Compound  Symmetry  System  Theory  Remark  Result
SrGeN2  I-42d, #122  -  DFT-PBEsol  -  directionally averaged hole effective mass (harmonic mean) 0.848 m_0; Hill shear modulus 57.11 GPa; polycrystalline Young's modulus (Hill) 147.4 GPa; elastic stiffness constant C11 273.7 GPa; elastic stiffness constant C12 77.81 GPa
Cd3Mg2S4Se  Imm2, #44  -  r2SCAN+D3(BJ)  doubtful: it includes the strain energy of another functional's geometry  enthalpy of formation -1.11 eV/atom
Ag3SF2  C2/m  P substituting for S, 1 in 5  DFT-PBEsol  -  unit-cell parameter a 5.926 Å; unit-cell edge length b 11.69 Å; c lattice constant 3.436 Å; ⟨dNN⟩ (dopant site, 6-fold coordination) 2.432 Å; lattice volume change on a per-atom basis 0.972 %
BaCaZn  C2/m  (010) surface, 6.7 Å film  HSEsol  -  work function φ 2.46 eV